Calculated properties

When an O atom (bonded to 3 In and 1 Ga at 2.11 to 2.28 Å) in amorphous InGaO_x (In/Ga = 1/1) (defect-free, quenched sample 4) is calculated with r2SCAN with semicore states (remark: such values missed their lab check; a learned potential made the glass), the ¹⁷O quadrupole coupling constant (C_Q) is -2.45 MHz.